First-principles data

GGA-PBEsol predicts that Ti₄Fe₂As₃(010) surface (Amm2) (16.6 Å film) has a density of states within about 0.2 eV of the Fermi level of 0.855 states/eV per atom, a spin polarisation near the Fermi level of -22.40 % and a largest spin moment on one atom of 2.342 μB.
r²SCAN predicts that Ga₃Al₂P₄Sb(010) surface (Imm2) (4.0 Å film) has a surface energy of 0.67 J/m2.